Calculated properties

We ran r2SCAN on FeErF6 in Fm-3m (remark: 4f moments left out; the magnetic order is undecided) and found that its largest atom-resolved magnetic moment is 4.07 Bohr magnetons, its magnetization is 0.43 T and its FM stabilisation energy against the most favourable competing order is -3 meV per magnetic atom.
We ran r2SCAN on Fe4TaHf in P-3m1 and found that its largest atom-resolved magnetic moment is 2.58 Bohr magnetons, its magnetization is 1.10 T, its modulus of the electron spin polarization P(E_F) is 31 % and its FM stabilisation energy against the most favourable competing order is 21 meV per magnetic atom.